Calculations on a surface Mg atom (bonded to 5 O; level with the surface's top heavy atom; one of 16 alike) of bare MgO(100) with PBEsol ΔSCF on r2SCAN+rVV10 geometries (remark: its calibration, in a metal, may not carry over) yield an E_B(Mg 2p3/2) (E_vac = 0, calibrated to one experimental line) of 53.75 eV.

With r2SCAN ΔSCF on r2SCAN+rVV10 geometries, we obtain for a Mg atom (bonded to 7 C, and to N of the surface) of intact adsorbed MgCp2 on β-Si3N4(0001) slab terminated by 6.0 NH2 and 6.0 NH per square nanometer of surface (surface coverage 0.67 nm⁻²) (remark: its lab check passed, but had no case like this; partly dissociated, with a bond stretched by over 18%; its calibration, in a metal, may not carry over) a Mg 2p3/2 core-level binding energy (CLBE, from the surface's pre-adsorption vacuum level, aligned to one measured peak) of 54.72 eV.

Calculations on a Mg atom (bonded to 10 C, and to O of the surface) of intact adsorbed Mg(EtCp)2 on (101) surface of α-cristobalite SiO2 with a single-silanol density of 4.9 nm⁻² (surface coverage 0.61 nm⁻²) with HSE06 ΔSCF on r2SCAN+rVV10 geometries (remark: its lab check passed, but had no case like this; its calibration, in a metal, may not carry over) yield a Mg 2p3/2 core-level binding energy (CLBE, from the surface's pre-adsorption vacuum level, aligned to one measured peak) of 56.09 eV.

With r2SCAN ΔSCF on r2SCAN+rVV10 geometries, we obtain for a Mg atom (in C5H5Mg; bonded to 5 C, and to 3 O of the surface) of the adsorbed product of the step O-H* + MgCp2 → O-Mg(C5H5)* + CpH on hydroxylated α-Al2O3(0001) (15.3 bridging OH/nm²) (surface coverage 0.73 nm⁻²) (remark: its lab check passed, but had no case like this; its calibration, in a metal, may not carry over; the product may have lower forms) a Mg 2p3/2 core-level binding energy (CLBE, from the surface's pre-adsorption vacuum level, aligned to one measured peak) of 53.82 eV.

Calculations on a Mg atom (bonded to 3 C, and to Co and Si of the surface) of intact adsorbed MgCp2 on pristine CoSi2(111) terminated by a complete Si–Co–Si triple layer (surface coverage 0.91 nm⁻²) with RPBE ΔSCF on r2SCAN+rVV10 geometries (remark: its lab check passed, but had no case like this; partly dissociated, with a bond stretched by over 18%; its calibration, in a metal, may not carry over) yield a Mg 2p3/2 core-level binding energy (CLBE, Fermi-level reference, aligned to one measured peak) of 50.51 eV.

With HSE06 ΔSCF on r2SCAN+rVV10 geometries, we obtain for a Mg atom (in C5H5Mg; bonded to 3 C, and to 3 O of the surface) of reacted MgCp2 (split into C5H5Mg (on O and Zn) and C5H5 (on In)) on bare amorphous InGaZnO4 (coverage 0.86 per nm²) (remark: its lab check passed, but had no case like this; one small patch, and a learned potential made the glass; its calibration, in a metal, may not carry over; other products may be lower) a Mg 2p3/2 core-level binding energy (CLBE, from the surface's pre-adsorption vacuum level, aligned to one measured peak) of 56.16 eV.

With r2SCAN ΔSCF on r2SCAN+rVV10 geometries, we obtain for a Mg atom (bonded to 5 C, and to 2 Ni and Al of the surface) of intact adsorbed MgCp2 on clean NiAl(110) (surface coverage 1.08 nm⁻²) (remark: its lab check passed, but had no case like this; partly dissociated, with a bond stretched by over 18%; its calibration, in a metal, may not carry over) a Mg 2p3/2 core-level binding energy (CLBE, Fermi-level reference, aligned to one measured peak) of 50.42 eV.

With PBEsol ΔSCF on r2SCAN+rVV10 geometries, we obtain for a Mg atom (bonded to 4 C, and to 2 Si of the surface) of intact adsorbed MgCp2 on bare Si(100) slab with p(2×2) dimer buckling (surface coverage 0.85 nm⁻²) (remark: its lab check passed, but had no case like this; partly dissociated, with a bond stretched by over 18%; its calibration, in a metal, may not carry over) a Mg 2p3/2 core-level binding energy (CLBE, from the surface's pre-adsorption vacuum level, aligned to one measured peak) of 55.81 eV.

With r2SCAN ΔSCF on r2SCAN+rVV10 geometries, we obtain for a Mg atom (bonded to 4 C, and to 3 Ir of the surface) of intact adsorbed MgCp2 on bare Ir(111) (coverage 0.98 per nm²) (remark: its lab check passed, but had no case like this; partly dissociated, with a bond stretched by over 18%; its calibration, in a metal, may not carry over) a Mg 2p3/2 core-level binding energy (CLBE, Fermi-level reference, aligned to one measured peak) of 50.42 eV.

Calculations on a Mg atom (bonded to 7 C, and to 2 Si and Ti of the surface) of intact adsorbed MgCp2 on TiSi2(001) (Strukturbericht C54, clean surface) (surface coverage 0.64 nm⁻²) with PBEsol ΔSCF on r2SCAN+rVV10 geometries (remark: its lab check passed, but had no case like this; the thin slab distorts; the surface is metastable, as it has a lower form; partly dissociated, with a bond stretched by over 18%; its calibration, in a metal, may not carry over) yield a Mg 2p3/2 core-level binding energy (CLBE, Fermi-level reference, aligned to one measured peak) of 50.64 eV.